{"formula": "gas-phase dissociative electron attachment e⁻ + HfF4(OMe2) → HfF3(OMe2) + F⁻", "xc": "r2SCAN-D4//ωB97X-D3(BJ)", "remark": "not checked against measurements", "thermodynamic threshold energy at 0 K [eV]": 3.70}
{"formula": "ScF₃(100) surface at its five-coordinated site", "case": "ligand transfer F* + BCl3 → Cl* + BFCl2, which hands Cl to a top Sc atom (originally bonded to 5 F), cell area 1.62 nm²", "xc": "r2SCAN+rVV10", "remark": "the saddle covers only a later part of the step", "difference in zero-point vibrational energy between the transition state and the separated reactants [eV]": 0.03}
{"formula": "CrB-type YSi", "case": "single-crystalline, (100) top surface, I ∥ [001], specularity parameter p = 0 at all surfaces", "xc": "r2SCAN + a Boltzmann size-effect model", "remark": "not checked against measurements; its bulk resistivity comes from a calculation that missed its lab check", "resistivity of a 5 nm wide square wire at 295 K [μΩ-cm]": 20.3, "resistivity of a 10 nm wide square wire at 295 K [μΩ-cm]": 16.0, "resistivity of a 20 nm wide square wire at 295 K [μΩ-cm]": 13.8}
{"formula": "cubic IrAl", "sg": "No. 221", "case": "N interstitial defect (Nᵢ), p(NH₃) = p(H₂) = 1 bar, assuming no compound formation", "xc": "RPBE on rescaled r2SCAN geometries", "remark": "not checked against measurements; the real crystal is probably full of vacancies, unlike this ideal one", "base-10 logarithm of the solid solubility of nitrogen at 100 °C in atoms per matrix atom": -50.2, "base-10 logarithm of the solid solubility of nitrogen at 400 °C in atoms per matrix atom": -26.9, "base-10 logarithm of the solid solubility of nitrogen at 800 °C in atoms per matrix atom": -15.9}